Simulation summary

Within r2SCAN+rVV10, a rearranged form of amorphous InGaZnO4 with OH, after replacing 1.7 OH per nm² by F (1.16 nm² cell) (remark: one patch of a glass that a learned potential made) is found to have a ⟨q_Bader⟩, added F, CN_Ga = 1 of -0.76 e and a mean F-Ga bond length for added F bonded to 1 Ga of 1.771 Å.